First-principles data

r²SCAN run on WCrAl (space group P3m1, #156) finished: interband ε2 (3 eV) = 21, interband ε2 (5 eV) = 12
r²SCAN run on Sr4Ni3C5 (space group C2/m, #12) finished: interband ε2 (0.5 eV) = 11, interband ε2 (0.75 eV) = 15, interband ε2 (1 eV) = 15, interband ε2 (1.25 eV) = 11, interband ε2 (1.5 eV) = 10, interband ε2 (2 eV) = 8.0
r²SCAN run on YCo2RuC (space group P4/mmm, #123) finished: interband ε2 (3 eV) = 15, interband ε2 (5 eV) = 10
r²SCAN run on Sr2Cu5Zn4 (space group Fmmm, #69) finished: interband ε2 (0.5 eV) = 120, interband ε2 (0.75 eV) = 72, interband ε2 (1 eV) = 44, interband ε2 (1.25 eV) = 23, interband ε2 (1.5 eV) = 15, interband ε2 (2 eV) = 9.8
r²SCAN run on V4Mo3Cr2 (space group C2/m, #12) finished: interband ε2 (0.5 eV) = 91, interband ε2 (0.75 eV) = 64, interband ε2 (1 eV) = 44, interband ε2 (1.25 eV) = 37, interband ε2 (1.5 eV) = 33, interband ε2 (2 eV) = 31
r²SCAN run on MgZrFe4 (space group F-43m, #216) finished: interband ε2 (0.5 eV) = 62, interband ε2 (0.75 eV) = 63, interband ε2 (1 eV) = 52, interband ε2 (1.25 eV) = 33, interband ε2 (1.5 eV) = 29, interband ε2 (2 eV) = 23
r²SCAN run on Mg4Co7Sb6 (space group Im-3m, #229) finished: interband ε2 (3 eV) = 13, interband ε2 (5 eV) = 9.7
r²SCAN run on SrPdP (space group P63/mmc, #194) finished: interband ε2 (3 eV) = 5.0, interband ε2 (5 eV) = 5.4
r2SCAN+rVV10 run on Pd2AuTe4 (space group C2/m, #12) finished: interband ε2 (0.5 eV) = 97, interband ε2 (0.75 eV) = 58, interband ε2 (1 eV) = 41, interband ε2 (1.25 eV) = 40, interband ε2 (1.5 eV) = 30, interband ε2 (2 eV) = 15
r²SCAN run on Cu2O2F (space group I4/mmm) finished: interband ε2 (0.5 eV) = 1.6, interband ε2 (0.75 eV) = 13, interband ε2 (1 eV) = 13, interband ε2 (1.25 eV) = 17, interband ε2 (1.5 eV) = 19, interband ε2 (2 eV) = 6.0
r²SCAN run on Mg5Ni3 (space group C2/c) finished: interband ε2 (3 eV) = 12, interband ε2 (5 eV) = 3.4
r²SCAN run on Nb2Ru (space group P-3m1, #164) finished: interband ε2 (0.5 eV) = 40, interband ε2 (0.75 eV) = 51, interband ε2 (1 eV) = 50, interband ε2 (1.25 eV) = 52, interband ε2 (1.5 eV) = 58, interband ε2 (2 eV) = 43